Simulation summary

1. chalcopyrite AgGaSe2, germanium on the selenium site, 1-in-16 replacement: HISS calculated widest DOS gap near the Fermi level E_F 1.219 eV, calculated gap between the highest occupied and lowest unoccupied levels 1.219 eV; vs measured: undoped AgGaSe2 (I-42d): band gap 1.83 eV (direct)